DFT results

[vdW-DF-cx] Ti4AuInN2 (P-6m2): electronic density of states near the Fermi level (within about 0.4 eV) = 0.551 states/eV per atom